PdNi2Sn4 in P-1 by r2SCAN → density of states within about 0.4 eV of the Fermi energy 0.385 states/eV per atom
hcp Ag, point defect Sb_Ag, 5.56% Sb by HSE06 → density of states within about 0.4 eV of the Fermi energy 0.256 states/eV per atom